Q: What does r2SCAN ΔSCF on r2SCAN+rVV10 geometries give for a surface Ta atom (bonded to 10 Ta, and to F and 3 C of the adsorbate; 0.1 Å above the adsorbate-free surface's top heavy atom) beside reacted hexafluorobutadiene (split into 4 × F (on Ta) and C4F2 (on Ta)) on Ta(110) (clean surface) (0.81 nm⁻² coverage) (remark: its lab check passed, but had no case like this; other products may be lower)?
A: The BE(Ta 4f7/2) relative to the Fermi edge with single-line experimental calibration is 22.57 eV, the tantalum 4f7/2 core-electron binding energy shift (ΔCEBE) from the same level in the substrate is 1.00 eV, the Ta 4f7/2 initial-state shift vs. the substrate line is 1.03 eV and the screening component of the substrate-referenced tantalum 4f7/2 binding-energy shift is -0.03 eV.